With the RPA on formation and cohesion (on r2SCAN's orbitals), we obtain for half-Heusler LiMgSb (space group F-43m) a RPA cohesive energy of 2.56 eV/atom and a ΔEf^RPA of -0.72 eV/atom.

With PBEsol, we obtain for TbCuGe (space group P6_3mc) a bulk modulus K of 98 GPa.